Simulation summary

We ran r²SCAN+rVV10 on cubic Laves phase LaAl$_{2}$ and found that its incompressibility is 72 GPa. In experiments on LaAl2 (Fd-3m), the bulk modulus is 69 GPa.
When trigonal Se (P3221) is calculated with PBE+D3, the a-axis length is 4.068 angstrom and the c lattice constant is 5.128 angstrom. When Se (P3221) is measured, a = 4.36 Å (γ, hexagonal).
When scheelite-type BaWO$_{4}$ (I4$_{1}$/a, #88) is calculated with BEEF-vdW, the ΔH$_{f}$ is -2.75 eV/atom. Experiment gives BaWO4 (I41/a) a formation enthalpy of -402 kcal/mol, or -2.91 eV/atom (298 K).
We ran HSEsol on K$_{2}$FeGe$_{3}$Se$_{8}$ (P2$_{1}$, #4) and found that its local spin moment on Fe is 3.45 Bohr magnetons.